Computed values

Ni-Co compound Ni₂Co₇ (space group Immm), under biaxial strain of +2% in the (100) plane, other dimensions fixed by SevenNet-0 (machine-learned potential) → E(ε) − E(0) 9.826 meV per atom, direction-averaged in-plane stress σip (positive for tension) 7.271 GPa